First-principles data

r2SCAN+rVV10 predicts that a vacuum-separated HfO2 (100) slab containing 6 cation planes and constructed from the antipolar orthorhombic structure (space group Pbca) (indices defined for lattice constants 10.0, 5.2, 5.0 Å, nothing adsorbed) (remark: not checked against measurements) has a surface energy γ (mean of both faces) of 2.4 J m-2, a relative energy with the bulk monoclinic (P21/c) phase set to zero of 672.4 meV per cation, a ΔE_bulk of the parent phase relative to the m-phase (P21/c) of 24.0 meV per cation and a vacuum-level difference ΔE_vac between the two sides (absolute value) of 0.00 eV.
r2SCAN+rVV10 gives a vacuum-separated Hf0.5Zr0.5O2 (011) slab containing 8 cation planes and constructed from the non-centrosymmetric orthorhombic structure (space group Pca2_1) (spontaneous polarization along c, Hf/Zr/Hf/Zr plane sequence, 1 H2O/37 Å² adsorbed on each face, 1 H⁺/37 Å² shifted from the + face to the − face) (remark: not checked against measurements) a surface energy γ (mean of both faces, relative to the crystal and free H2O at 0 K) of 1.0 J m-2, an E_form from bulk monoclinic P21/c and free molecular H2O at 0 K of 338.5 meV per cation and a ΔE_bulk of the parent phase relative to the m-phase (P21/c) of 38.7 meV per cation.
PBEsol on r2SCAN+rVV10 geometries predicts that a slab model of the monoclinic ZrO2 (-111) surface (P21/c, free-standing, 8 cation layers) (in-plane lattice constants optimized, areas taken before relaxation, unpassivated) (remark: not checked against measurements) has a surface energy γ (mean of both faces) of 1.0 J m-2, a relative energy with the bulk monoclinic (P21/c) phase set to zero of 180.6 meV per cation and a vacuum-level difference ΔE_vac between the two sides (absolute value) of 0.00 eV.
r2SCAN+rVV10 on rescaled PBEsol geometries gives the NiAl(430) surface [Pm-3m] (vicinal of (110), no reconstruction, lowest-energy step termination at mid-range μ in PBEsol, lowest CN = 8 (Al), Al step excess of +0.5 atoms per period over bulk and terrace contributions) (remark: not checked against measurements) a surface energy γ (chemical potentials midway between the pure elements' limits) of 2.1 J m-2.
GGA-PBEsol predicts that the (6 -1 1)-oriented surface of RuAl [Pm-3m] (unreconstructed, vicinal to Al-ended (100), second lowest-energy edge termination in PBEsol at midway chemical potentials, whose least coordinated atom is Al with 4 neighbours, with 1 more Al atom per period than the crystal and its terraces would have) (remark: not checked against measurements) has a surface energy γ (chemical potentials midway between the pure elements' limits) of 1.9 J m-2.
LDA on r2SCAN+rVV10 geometries predicts that an unsupported (100) nanosheet of 12 cation layers taken from cubic rock-salt ZnO (Fm-3m) (clean slab) (remark: not checked against measurements) has a surface energy γ (mean of both faces) of 1.0 J m-2, an E − E_bulk(wurtzite, P63mc) of 307.8 meV per cation, an energy of the crystal that it was cut from relative to the bulk wurtzite (P63mc) phase of 216.6 meV per cation and a vacuum-level difference ΔE_vac between the two sides (absolute value) of 0.00 eV.
rev-vdW-DF2 predicts that the (110) surface of Ni2Si [Pnma] (outer planes as cut: Si/Ni/Ni/Ni at depths of 0.0/0.1/0.5/0.8 Å, axes: 5.0 × 3.7 × 7.0 Å) (remark: not checked against measurements) has a surface energy γ of 2.2 J m-2.
LDA on r2SCAN+rVV10 geometries gives a freestanding (010) film of orthorhombic TiO2 (brookite, space group Pbca) with a thickness of 8 cation layers (indices defined for lattice constants 9.2, 5.4, 5.1 Å, nothing adsorbed) (remark: not checked against measurements) a surface energy γ (mean of both faces) of 1.2 J m-2 and a vacuum-level difference ΔE_vac between the two sides (absolute value) of 0.01 eV.
rev-vdW-DF2 gives the VSi2(10-12) surface [P6_222] (outer planes as cut: V/VSi/Si/Si2 at depths of 0.0/0.4/0.8/1.2 Å) (remark: not checked against measurements) a surface energy γ (at mid-range chemical potentials) of 2.9 J m-2, a surface energy γ (Si-poor limit) of 2.9 J m-2 and a surface energy γ (Si-rich limit) of 3.0 J m-2.
LDA on rescaled PBEsol geometries predicts that the Mo(312) surface [Im-3m] (non-reconstructed, misoriented from the (211) plane) (remark: not checked against measurements) has a surface energy γ of 3.5 J m-2. Experiment gives Mo (Im-3m) a mean surface energy of 2.6 J/m².
one-shot HSE06 on r2SCAN+rVV10 orbitals and geometries predicts that a freestanding Ga2O3 membrane with (100) faces and 6 cation layers, taken from the β polymorph (C2/m) (2×1 slab with HF adsorbed on both sides, 4 per 35 Å² on each, indexed to a 12.2 × 3.0 × 5.8 Å cell) (remark: not checked against measurements) has a surface energy γ (mean of both faces, relative to the crystal and free HF at 0 K) of -0.7 J m-2, an energy relative to the bulk β (C2/m) phase and free HF at 0 K of -133.0 meV per cation and a [E(slab + n HF) − E(bare slab) − n E(HF)]/n of -0.696 eV.
r2SCAN+rVV10 gives free-standing GeO2 in the rutile structure (P42/mnm, (110) slab, thickness = 4 cation layers) (2×1 cell, with 2 × (O replaced by 2 F) on each face per 36 Å² cell) (remark: not checked against measurements) a surface energy γ (mean of both faces, relative to the crystal and free HF and H2O at 0 K) of 0.2 J m-2, an energy relative to the bulk rutile (P42/mnm) phase and free HF and H2O at 0 K of 42.2 meV per cation, an E_sub per substitution of 2 F for one O on the pristine slab, using HF and producing H2O (negative when energetically favoured) of -1.421 eV, a vacuum-level difference ΔE_vac between the two sides (absolute value) of 0.00 eV and a ΔIP vs. bare film (bulk VBM reference, mean of both surfaces) of 1.13 eV.
RPBE on rescaled PBEsol geometries gives the TiN(335) surface [Fm-3m] (off-axis (111) (N termination), non-reconstructed, step termination of second-lowest PBEsol energy at midpoint μ, min. coordination 3 at Ti, nitrogen deficiency of 1.3 atoms/period after accounting for bulk and terraces) (remark: not checked against measurements; a single point with large forces left, so relaxing it would change the energy) a surface energy γ (chemical potentials midway between the pure elements' limits) of 2.5 J m-2.
optB88-vdW//rev-vdW-DF2 predicts that the (110) surface of Rh2Si [Pnma] (outer planes as cut: Si/Si/Rh/Rh at depths of 0.0/0.2/0.4/0.8 Å, axes: 5.5 × 3.9 × 7.4 Å) (remark: not checked against measurements) has a surface energy γ (at mid-range chemical potentials) of 2.1 J m-2.
one-shot HSE06 on r2SCAN+rVV10 orbitals and geometries gives an unsupported ultrathin film of alpha-phase Al2O3 (corundum, R-3c) consisting of 6 cation layers parallel to (11-20) (H2O adsorbed on both surfaces at 5 per 36 Å² each, indexed to lattice parameters 4.8, 4.8 and 13.0 Å) (remark: the same calculation in r2SCAN+rVV10 missed its lab check) a surface energy γ (mean of both faces, relative to the crystal and free H2O at 0 K) of -0.5 J m-2 and a [E(slab + n H2O) − E(bare slab) − n E(H2O)]/n of -1.147 eV.
one-shot HSE06 on r2SCAN+rVV10 orbitals and geometries gives a free-standing (110) film of 10 cation layers cut from rock salt (Fm-3m) MgO (2×2 cell, with 2 HF taken up on each face per 50 Å² cell) (remark: not checked against measurements) a surface energy γ (mean of both faces, relative to the crystal and free HF at 0 K) of 0.4 J m-2, an energy relative to the bulk rock salt (Fm-3m) phase and free HF at 0 K of 61.1 meV per cation and a [E(slab + n HF) − E(bare slab) − n E(HF)]/n of -3.118 eV.
LDA on rescaled PBEsol geometries gives the (1 1 -1) surface of MoSi2 (C11b structure, unreconstructed, vicinal to (110), second lowest-energy edge termination in PBEsol at midway chemical potentials, whose least coordinated atom is Si with 5 neighbours, stoichiometric) (remark: not checked against measurements) a surface energy γ of 2.7 J m-2.
r2SCAN on r2SCAN+rVV10 geometries gives a free-standing (11-20) film of 5 cation layers cut from wurtzite (P63mc) AlN (bare) (remark: not checked against measurements) a surface energy γ (mean of both faces) of 2.5 J m-2, an E − E_bulk(wurtzite, P63mc) of 849.5 meV per cation and a vacuum-level difference ΔE_vac between the two sides (absolute value) of 0.00 eV.
optB88-vdW//rev-vdW-DF2 gives the (213) surface of Al3Ta [I4/mmm] (outer planes as cut: Al/Al/Al/Ta at depths of 0.0/0.4/0.7/1.1 Å, axes: 3.8 × 3.8 × 8.6 Å) (remark: not checked against measurements) a surface energy γ (at mid-range chemical potentials) of 1.8 J m-2.
GGA-PBEsol predicts that the CoSi2(223) surface (fluorite-type, no reconstruction, stepped surface with (111) terraces ending in a full Si-Co-Si layer, edge termination ranked most stable by PBEsol at the midpoint of the chemical potential range, minimum coordination number 5 (on Si), 1 extra Si atom per period with respect to the crystal and its terraces) (remark: not checked against measurements) has a surface energy γ (chemical potentials midway between the pure elements' limits) of 1.9 J m-2.
rev-vdW-DF2 predicts that the CoSi(201) surface [P2_13] (outer planes as cut: Si/Si/Si/Si at depths of 0.0/0.3/0.6/0.9 Å) (remark: not checked against measurements) has a surface energy γ (at mid-range chemical potentials) of 2.4 J m-2, a surface energy γ (Si-poor limit) of 2.7 J m-2 and a surface energy γ (Si-rich limit) of 2.1 J m-2.
optB88-vdW//rev-vdW-DF2 gives the (001) surface of IrSi [Pnma] (outer planes as cut: Si/Ir/Ir/Si at depths of 0.0/0.9/1.4/2.3 Å, axes: 5.6 × 3.3 × 6.3 Å) (remark: not checked against measurements) a surface energy γ of 2.2 J m-2.
one-shot HSE06 on r2SCAN+rVV10 orbitals and geometries gives an isolated SnO2(110) slab of 4 cation planes built from the α-PbO2-like Pbcn phase (indices defined for lattice constants 4.7, 5.7, 5.2 Å, nothing adsorbed) (remark: not checked against measurements) a surface energy γ (mean of both faces) of 1.4 J m-2, an E − E_bulk(rutile, P42/mnm) of 484.0 meV per cation and a relative energy of the corresponding bulk phase (bulk rutile, P42/mnm, taken as zero) of 59.5 meV per cation.